According to DFT (r2SCAN), Fr2RbHgF5 (Pmc21) has a net magnetization of 0.00 μ_B/atom.

At the r2SCAN+rVV10 level, orthorhombic Cs2CuVS4 (Fddd) shows a S release energy relative to solid S of 1.36 eV per S atom and a weight loss as sulfur in the first decomposition step of 6.3 %.

At the hybrid DFT (HSE06) level, PdCl2 (C2/m) shows a theoretical band gap of 2.21 eV.

At the DFT (r2SCAN) level, TmCu3Ag2 (R3m) shows a V/N of 15.6 Å³ per atom.

At the r2SCAN+U level, Lu7Cr5O18 (P21/c) shows a maximum magnetic moment on an individual atom of 2.38 μ_B, a μ_0M_s of 0.00 T and a magnetic energy difference ΔE = E_other − E_FM (lowest-energy other order) of -16 meV per magnetic atom.

At the r2SCAN+rVV10 level, orthorhombic Sr3SiO (Pnma) shows a mass density of 4.03 g/cm^3, a ΔE vs. competing phases of -24 meV/atom and an atomisation energy per atom of 4.23 eV/atom.

At the r2SCAN+D4 level, triclinic SiNHCl7 (P1) shows a V/N of 25.3 Å³ per atom.

At the PET-OMAD, anharmonic (SCPH), static frequency at 300 K, on a structure that the potential relaxed and DFT didn't level, Li2BaSiSe4 (Ama2) (temperature: 300) shows a static frequency of the lowest Γ-point optical phonon at 300 K from SCPH with a machine-learned potential of 49 cm⁻¹.